Simulation summary

Formula  Case  Functional  Remark  Charge state stable throughout the band gap of Si$_{0.75}$Ge$_{0.25}$ [e]
regular Hf atom (as a self-trapping site) near the interface of HfO2/SiO2 on Si0.75Ge0.25(001) strained to Si  0.7 Å into the amorphous SiO2 from interface 2, the first interface of SiO2 with HfO2, at a site bonded to 5 O  TASK  one site in one model; shallow levels aren't counted  0.00